Computed values

According to TPSS, Hf2ZrSnO8 [Amm2] (remark: doubtful: it includes the strain energy of another functional's geometry) has a formation enthalpy of -3.07 eV per atom.

According to DFT-PBEsol, NO₂SbSr [I4/mcm] has a formation enthalpy of -1.45 eV per atom.